bixbyite Sc2O3, Hf atom occupying a Sc lattice site, 24d Wyckoff site with 6 oxygen neighbors, average site–O distance 2.12 Å by r2SCAN (remark: this charge state isn't settled) -> Bader charge of the Hf atom (defect charge +1) 2.68 e, Bader charge of the Hf atom (defect charge -1) 2.06 e